Simulation summary

With PBEsol on HSE06 geometries, we obtain for the Nᵢ–Ga_Al pair in wurtzite aluminum nitride (space group P6₃mc, No. 186) (charge +2, spin 1/2, about C1 symmetry, nucleus: N with 4 Al at 1.83 to 1.90 Å, 3.7 Å from the atom with the most spin) a ¹⁴N isotropic hyperfine coupling constant of 4.61 MHz, a ¹⁴N anisotropic hyperfine constant b (A∥ = a + 2b) of 1.80 MHz, a ¹⁴N quadrupole coupling constant e²qQ/h of -0.30 MHz and a site spin magnetisation (Voronoi-cell integration) of 0.034 electrons.

Calculations on N on B's site next to a vacancy of B in h-BN (space group P63/mmc) (at the measured lattice, charge -2, spin 1/2, about C1 symmetry, nucleus: N with 3 N at 1.29 to 1.42 Å, part of the defect and with the most spin) with r2SCAN on HSE06 geometries (remark: in a test radical the isotropic part was over 25% off the all-electron value) yield a ¹⁴N isotropic hyperfine coupling constant of 39.8 MHz and a ¹⁴N anisotropic hyperfine constant b (A∥ = a + 2b) of 26.5 MHz.